r2SCAN meta-GGA predicts that ThBi (No. 221) has a net magnetic moment of 0.4 μB per atom.
r2SCAN+rVV10 gives LiBiO3 (C2/m) a formation energy of -1.3 eV per atom.